At the PBEsol level, RhIrAl₂ (Fm-3m) shows an E_f of -1.01 eV atom⁻¹.

At the r2SCAN level, Rb3RhH6 (P-3m1) shows an E_f of -0.36 eV atom⁻¹.

According to r2SCAN, Na₆As₂S₇ (R3) has an E_f of -0.95 eV atom⁻¹.

According to r2SCAN, Re₂AlSi (P4/mmm) has an E_f of -0.13 eV atom⁻¹.

According to r2SCAN, BaTi3Bi4 (Fmmm) has an E_f of -0.52 eV atom⁻¹.

At the r2SCAN level, Cs₂PdH₄ (I4/mmm) shows an E_f of -0.35 eV atom⁻¹.

According to r²SCAN+rVV10, Rb₃AuPb₄H₂ (P-4m2) has an E_f of -0.24 eV atom⁻¹.

According to r2SCAN, LiF (P63/mmc) has an E_f of -3.15 eV atom⁻¹. In experiments on LiF (Fm-3m), the formation enthalpy is -612 kJ/mol (standard enthalpy).

At the r2SCAN level, Na2BeCl4 (Pna21) shows an E_f of -1.88 eV atom⁻¹. Experimentally, Na2BeCl4 (phase not stated) has a formation enthalpy of -1.9606 eV/atom (298 K).

At the r2SCAN level, monoclinic strontium metaniobate shows an E_f of -3.13 eV atom⁻¹.

At the r²SCAN+rVV10 level, MnGe₃Te₄ (Pm) shows an E_f of -0.15 eV atom⁻¹.

At the r2SCAN level, Ir2MoGa (I4/mmm) shows an E_f of -0.26 eV atom⁻¹.

At the r²SCAN+rVV10 level, Ba4N2HCl (R-3m) shows an E_f of -1.19 eV atom⁻¹.

At the r²SCAN+rVV10 level, metaboric acid (P2₁2₁2₁) shows an E_f of -2.01 eV atom⁻¹. As measured, HBO2 (phase not stated) has a formation enthalpy of -794.25 kJ/mol (298.15 K).

At the r2SCAN level, LiMoO₂(AsO₄) (Pna2₁) shows an E_f of -1.84 eV atom⁻¹.

According to r²SCAN+rVV10, UV2O8 (Pban) has an E_f of -2.74 eV atom⁻¹.

According to r2SCAN, WCrP2 (P-6m2) has an E_f of -0.44 eV atom⁻¹.

According to r²SCAN+rVV10, K₂TlTaS₄ (P-42₁c) (ISPIN = 1) has an E_f of -1.24 eV atom⁻¹.

At the HSE06 level, Li₄WO₅ (P-1) shows an E_f of -2.25 eV atom⁻¹.

According to PBEsol, SrYPd₄Ga₂ (P-6m2) has an E_f of -0.79 eV atom⁻¹.

According to r²SCAN+rVV10, KAuTe2 (C2/m) has an E_f of -0.53 eV atom⁻¹.

According to r2SCAN, K₂Au₃ (Immm) has an E_f of -0.37 eV atom⁻¹.

At the r²SCAN+rVV10 level, RbInAl₂Te₄ (I422) shows an E_f of -0.70 eV atom⁻¹.

According to r²SCAN+rVV10, RbSrSb (P4/nmm) has an E_f of -0.95 eV atom⁻¹.